First-principles data

Compound, Case, Method, Remark, Arrhenius activation energy of the reaction from the adsorbed state (250 °C) [eV], Log10 of the rate constant of the reaction from the adsorbed state in s⁻¹ (250 °C), Log10 of the reverse rate constant in s⁻¹ (250 °C), Log10 of the reaction probability per collision (250 °C)
"methylated amorphous SiO2 (a model of SiOCH), with 2.8 Si-CH3 and 1.4 OH per nm²", "reaction CHO2* + H2 → HCOOH + H* at a full inhibitor layer of HCOOH (bound by HCOOH + OH* → CHO2* + H2O; 1.4 per nm²), 1.45 nm² cell, gas at 10 Pa", transition-state theory on optB88-vdW//r2SCAN+rVV10, r2SCAN+rVV10 missed its lab check on layers' densities and losses; one patch of a glass that a learned potential made; the slab may have a lower form, 1.89, -9.1, 1.7, -20.8